Crystal & Space group & Case & Theory & Mean atomic volume [Å^3/atom] \\
\hline
Ta3VO10 & Pm & at 3 GPa & LDA & 12.6 \\